Computed values

At the r2SCAN meta-GGA level, an In atom (bonded to 6 O; to 5 O without the defect; 2.53 Å from the defect) at an O vacancy holding two H (charge +2; as one H on metal and a hydroxyl; the missing O was bonded to 3 In and 1 Zn; nearest metals In at 2.1 Å, In at 2.1 Å, In at 2.6 Å, Zn at 2.9 Å and In at 3.2 Å) in amorphous In-Zn oxide (In:Zn = 2:1) (remark: such values missed their lab check, which had only other elements; a learned potential made the glass; the sign means little, as η is near 1) shows a C_Q(¹¹⁵In) of -213 MHz and an electric field gradient asymmetry parameter of 0.98.